r2SCAN meta-GGA predicts that LaAuAl (space group No. 187) has a ΔH_f of -0.79 eV per atom.
r2SCAN meta-GGA gives Ba2Rh4InSn3 (space group P-4m2) a ΔH_f of -0.62 eV per atom.
r2SCAN meta-GGA predicts that ScRu2 (space group Fd-3m) has a ΔH_f of -0.36 eV per atom.
r²SCAN+U+rVV10 gives Rb2CaMnBr6 (space group No. 148) a ΔH_f of -1.88 eV per atom.
r²SCAN+rVV10 predicts that C12H21NO4 (space group No. 1) has a ΔH_f of -0.33 eV per atom.
r²SCAN+U+rVV10 predicts that In3VCl6 (space group P21/c) has a ΔH_f of -1.16 eV per atom.
r2SCAN meta-GGA gives Ni5IrCu2 (space group No. 71) a ΔH_f of 0.04 eV per atom.
r2SCAN meta-GGA gives Li2CaNpSe4 (space group P2/m) a ΔH_f of -1.74 eV per atom.